DFT results

SrCa₅Ga₄P₈ (C2) | r2SCAN | electron effective mass 0.40 electron masses
SrCaZnAs₂ (Cmc2₁) | r2SCAN | electron effective mass 0.32 electron masses
YGaI4 (C2/m), sheet, 3 layers | r²SCAN+rVV10 (remark: doubtful: the result may have an error that comes from the set-up or the analysis) | electron effective mass 0.69 electron masses
WMoSTe₃ (P2₁/m) | rev-vdW-DF2 (remark: doubtful) | electron effective mass 0.64 electron masses